platinum boride Pt2B (P63/mmc), strained +2.25% in shear between [0001] and [11-20] by HSE06 hybrid DFT → calculated band gap 0.00 eV
CuAu-type InGaP2, superlattice, 1/1 stacking by HISS → calculated band gap 2.17 eV; vs observed: InGaP2 (phase not stated): band gap = 1.8 eV
MgCd3S3Se (P3m1) by r2SCAN meta-GGA → calculated band gap 1.54 eV
intermetallic Ti4CoCu3 (P4mm) by MACE-MPA-0 (machine-learned potential) → B0 150 GPa
niobium molybdenum chromium oxide NbMo2CrO6 (R3) by r2SCAN+rVV10 (remark: doubtful) → ΔHf -2.13 eV/atom
YBiS2Se (P2/m) by DFT-LDA (remark: doubtful: it includes the strain energy of another functional's geometry) → mixing energy relative to Bi2S2Se and Y2S2Se in the R-3m structure 12.41 meV/atom
GaBP2 (P3m1), under biaxial strain of +1.5% in the (0001) plane by r2SCAN meta-GGA → average volume per atom 16.2 Å3/atom
NbMo (C2/m) by DFT (PBEsol) → ρ(300 K) 5.8 μΩ cm